DFT results

| Formula | Space group | Method | Remark | Net moment [μB per atom] |
|---|---|---|---|---|
| Ba$_2$Rh$_3$Ir | R$\bar{3}$m | DFT (PBEsol) | - | 0.00 |
| Gd$_2$CH$_2$ | P$\bar{3}$m1 | r2SCAN meta-GGA | - | 2.80 |
| Eu2H3Br | P-3m1 | r2SCAN meta-GGA | the magnetic order is undecided | 2.33 |
| VP$_2$ | C2/m | r2SCAN meta-GGA | - | 0.00 |
| K3VO4·2H2O | I-42d | r2SCAN meta-GGA | - | 0.00 |
| YZrF$_7$ | P2$_1$ | r2SCAN meta-GGA | - | 0.00 |
| BaSbSe$_2$F | P$\bar{1}$ | r2SCAN+rVV10 | - | 0.00 |
| Th$_7$As$_4$O$_8$ | P2/m | r2SCAN meta-GGA | - | 0.00 |